Calculated properties

Calculations on Zr-O bond breaking by H3PO4(aq) in ZrO2 modeled as a Zr(OH)3-OZr(OH)3 cluster (3 further explicit waters, etchant at 1 mol/L, a path on which the metal first binds the new group) with PBE0-D3(BJ)/SMD//B3LYP-D4 (remark: this method missed its lab check; no saddle was found, so a constrained structure stands in for it; includes the metal's uptake of water; the metal may hold too few waters; forms with a further bridge, which can be much lower, were left out) yield a Gibbs free energy change at 25 °C on going from the separated reactants to transition state 4 (breaking of the Zr-O bond) of -63.7 kJ mol⁻¹. Calculations on the aqueous cleavage of the Si-Ge bond of SiH2(GeH3)-GeH3 (a cluster model of SiGe) by HF2⁻ (3 further explicit waters, etchant at 1 mol/L, associative path) with ωB97M-V/C-PCM//B3LYP-D4 (remark: this method missed its lab check) yield a free energy of TS4 (2 hydrogen transfers) relative to the isolated reactants at 25 °C of 79.9 kJ mol⁻¹ and a Gibbs free energy of the product complex relative to the separated reactants at 25 °C of -46.8 kJ mol⁻¹. With DLPNO-CCSD(T)/CBS//B3LYP-D4 plus ωB97M-V/SMD solvation, we obtain for the cleavage of the Si-N bond in SiF3-N(SiH3)2 (a Si3N4 model cluster) by aqueous F⁻ (3 further explicit waters, etchant at 1 mol/L, associative path) (remark: this method missed its lab check) a Gibbs free energy change at 25 °C on going from the separated reactants to transition state 4 (breaking of the Si-N bond) of -22.4 kJ mol⁻¹ and a Gibbs free energy of the product complex relative to the separated reactants at 25 °C of -51.3 kJ mol⁻¹. Calculations on the aqueous cleavage of the Si-N bond of Si(OH)3-NH2 (a cluster model of silicon nitride) by F⁻ (2 further explicit waters, etchant at 1 mol/L, associative path) with ωB97M-V/SMD//B3LYP-D4 (remark: this method missed its lab check) yield a Gibbs free energy change at 25 °C on going from the separated reactants to transition state 4 (breaking of the Si-N bond) of 9.3 kJ mol⁻¹ and a Gibbs free energy of the product complex relative to the separated reactants at 25 °C of -18.2 kJ mol⁻¹.